1. lutetium titanium nitride (Lu2Ti2N3) (space group R-3m, rhombohedral), O in dilute solid solution: DFT-r2SCAN heat of solution of O on N's site -6.70 eV, heat of solution of O on N's site at saturation 0.08 eV, change of volume by one atom of O on N's site -1.3 Å³